DFT results

Crystal	Space group	measured	Method	Result
cubic Cu3Al4	Ia-3d	-	DFT-r2SCAN	ρ 5.03 g/cm3; E_hull (compound itself excluded from the hull) 40 meV/atom; atomisation energy per atom 3.91 eV/atom; density of states at the Fermi level 0.19 per eV per atom
parkerite-type Rh3Bi2Se2	-	-	DFT-r2SCAN	ρ 9.89 g/cm3; E_hull (compound itself excluded from the hull) 41 meV/atom; atomisation energy per atom 4.07 eV/atom; density of states at the Fermi level 0.41 per eV per atom
mercury indium sulfide thiospinel	-	density 5.79 g/cm³ (spinel)	DFT-r2SCAN	ρ 5.66 g/cm3; E_hull (compound itself excluded from the hull) -27 meV/atom; atomisation energy per atom 3.08 eV/atom
tetragonal SrRhGe3	I4mm	-	DFT-r2SCAN	ρ 6.75 g/cm3; E_hull (compound itself excluded from the hull) -7 meV/atom; atomisation energy per atom 4.38 eV/atom; density of states at the Fermi level 0.33 per eV per atom
orthorhombic ordered TlSe0.5S0.5	Fmmm	-	DFT-r2SCAN	ρ 7.67 g/cm3; E_hull (compound itself excluded from the hull) 10 meV/atom; atomisation energy per atom 2.75 eV/atom
tetragonal Ra2NiScPO3	P4/nmm	-	DFT-r2SCAN	ρ 7.23 g/cm3; E_hull (compound itself excluded from the hull) 7 meV/atom; atomisation energy per atom 5.41 eV/atom; density of states at the Fermi level 0.19 per eV per atom
monoclinic MnPd8Te2	C2/m	-	DFT-r2SCAN	ρ 10.68 g/cm3; E_hull (compound itself excluded from the hull) 46 meV/atom; atomisation energy per atom 3.98 eV/atom; density of states at the Fermi level 0.46 per eV per atom
rhombohedral antimony triazide	R-3	-	r²SCAN+rVV10	ρ 2.94 g/cm3; E_hull (compound itself excluded from the hull) 614 meV/atom; atomisation energy per atom 4.02 eV/atom